Simulation summary

Q: What does HSE06 on r2SCAN geometries give for an In atom (bonded to 6 O; 2.78 Å from the defect) at interstitial H (charge +1; as a hydroxyl; nearest metals Zn at 2.4 Å, In at 2.6 Å, In at 2.7 Å, In at 2.8 Å and In at 2.8 Å) in amorphous InGaZnO4 (cooled at 3 K/ps) (remark: such values missed their lab check, which had only other elements; a learned potential made the glass)?
A: The quadrupole coupling C_Q of ¹¹⁵In is -136 MHz.

Q: What does DFT-r2SCAN give for an In atom (bonded to 6 O; 3.80 Å from the defect) at an O vacancy holding one H (charge +1; as H on metal; the missing O was bonded to 4 In; nearest metals In at 2.1 Å, In at 2.2 Å, In at 2.3 Å, In at 3.0 Å and Ga at 3.3 Å) in amorphous InGaO_x (In/Ga = 3/1) (remark: such values missed their lab check, which had only other elements; a learned potential made the glass)?
A: The quadrupole coupling C_Q of ¹¹⁵In is 286 MHz and the field-gradient asymmetry η is 0.59.